When a surface O atom (bonded to Ga, and to Ti of the adsorbate; 0.8 Å above the adsorbate-free surface's top heavy atom) beside the adsorbed product of the step TiCl4 → TiCl3* + Cl* on bare β-Ga2O3(010) (coverage 0.73 per nm²) is calculated with r²SCAN+rVV10 (remark: the surface is metastable, as it has a lower form; the product may have lower forms), the bond length O-Ga is 1.82 Å and the bond length O-Ti (to the adsorbate) is 1.72 Å.